Computed values

Crystal & Case & Theory & Result \\
\hline
gaseous HNEt2⁺ & doublet, cation of: diethylamine & ωB97X-D3(BJ) & Hirshfeld charge on each CH3 group 0.13 e; Hirshfeld charge on each CH2 group 0.22 e; Hirshfeld charge on the NH group 0.30 e; lowest Hirshfeld spin population on one CH3 group 0.01; highest Hirshfeld spin population on one CH3 group 0.02; Hirshfeld spin population on each CH2 group 0.14 \\
gaseous (SiMeCl2)2 & name: 1,1,2,2-tetrachloro-1,2-dimethyldisilane & ωB97X-D3(BJ) & Hirshfeld charge on each CH3 group -0.03 e; Hirshfeld charge on each Si atom 0.27 e; Hirshfeld charge on each Cl atom -0.12 e \\
gaseous SiMe2(OSiMe3)2 & name: octamethyltrisiloxane & ωB97X-D3(BJ) & Hirshfeld charge on each CH3 group -0.09 e; least positive Hirshfeld charge on one Si atom 0.45 e; most positive Hirshfeld charge on one Si atom 0.50 e; Hirshfeld charge on each O atom -0.36 e \\
gaseous Et2S & name: diethyl sulfide & ωB97X-D3(BJ) & Hirshfeld charge on each CH3 group 0.01 e; Hirshfeld charge on each CH2 group 0.02 e; Hirshfeld charge on the S atom -0.06 e \\